Simulation summary

Crystal	Space group	Method	Remark	Formation enthalpy [eV per atom]
Na2HI	P4/mmm	MS0	-	-0.69
Mg4Pd3Au intermetallic	R-3m	optB88-vdW	-	-0.76
ordered Mg2Sn0.5Si0.5O4	P3m1	SevenNet-l3i5+D3(BJ) (machine-learned potential)	-	-2.49
chromium molybdenum carbide (CrMoC2)	P-6m2	DFT (LDA)	-	-0.10
ZrTi2V intermetallic	P4/mmm	RPA@r2SCAN	-	0.09
C6H2B2Cl2Se4	P-1	r2SCAN+D3(BJ)-ATM	-	-0.15
MnRh2Pt6	C2/m	TM	not the ground state; doubtful: it includes the strain energy of another functional's geometry	-0.14
zirconium hafnium sulfide (ZrHf2S)	Cmcm	PET-OMat-S (machine-learned potential)	-	-0.74